[r2SCAN+U and HSE06] CaLaFeCrO6 (space group No. 7): maximum polar LO phonon wavenumber = 742 cm^-1
[r2SCAN] TlCuHfS3 (space group No. 63): shortest Cu–S distance = 2.28 Å, shortest Hf–S distance = 2.57 Å, shortest Tl–S distance = 3.20 Å